We ran r2SCAN+rVV10 on a free-standing (001) film of 6 cation layers cut from polar orthorhombic (Pca21) HfO2 (polar axis c, 1×2 cell, with 2 × (OH⁻ added on the positive face and H⁺ added on the negative face), doped with 2 In for Hf and 1 O vacancy per 52 Å² cell, dopants in the outermost cation layer at the polarization's positive face) (remark: not checked against measurements; includes a lasting rearrangement of the host) and found that its mean effective coordination number of In is 4.7, its mean bond length of In is 2.127 Å, its mean Bader charge of In is 1.92 e, its shortest distance from In to In is 3.63 Å, its shortest distance from In to O vacancy is 2.42 Å and its mean change in the bond vectors far from the dopants is 0.02 Å.